{"formula": "substitutional Ti at the Co site 3.8 Å below the Co/Si-terminated CoSi2(110) surface", "case": "Ti moves off-site on relaxation", "xc": "rev-vdW-DF2", "remark": "metastable, as the impurity lies lower away from the site", "vertical position of Ti above the clean surface's outermost atoms [Å]": -3.62, "shift of Ti from its lattice site [Å]": 0.90, "Ti–Si nearest-neighbour distance [Å]": 2.39, "Bader charge on Ti [e]": 1.00, "maximum displacement of the host atoms [Å]": 0.66}
{"formula": "substitutional Ti replacing one Si atom at a depth of 0.3 Å beneath the Si-terminated C49-TiSi2(021) surface", "case": "axes labelled so that a < c < b", "xc": "rev-vdW-DF2", "remark": "the real surface would probably be partly covered by its own adatoms", "vertical position of Ti above the clean surface's outermost atoms [Å]": -0.08, "shift of Ti from its lattice site [Å]": 0.47, "Ti–Si nearest-neighbour distance [Å]": 2.61, "distance between Ti and its nearest Ti neighbour [Å]": 2.63, "Bader charge on Ti [e]": 0.84, "maximum displacement of the host atoms [Å]": 0.26}
{"formula": "single Ti-on-Si antisite defect 0.7 Å under the TiSi(210) surface with Si/Ti termination", "case": "cell axes ordered b < c < a", "xc": "rev-vdW-DF2", "vertical position of Ti above the clean surface's outermost atoms [Å]": -0.36, "shift of Ti from its lattice site [Å]": 0.31, "Ti–Si nearest-neighbour distance [Å]": 2.47, "distance between Ti and its nearest Ti neighbour [Å]": 2.53, "Bader charge on Ti [e]": 0.20, "maximum displacement of the host atoms [Å]": 0.15}
{"formula": "Ti in place of one Zr atom 4.6 Å below the Si-terminated ZrSi2(021) surface", "case": "axes c < a < b", "xc": "rev-vdW-DF2", "vertical position of Ti above the clean surface's outermost atoms [Å]": -4.66, "shift of Ti from its lattice site [Å]": 0.03, "Ti–Si nearest-neighbour distance [Å]": 2.64, "Bader charge on Ti [e]": 1.16, "maximum displacement of the host atoms [Å]": 0.09}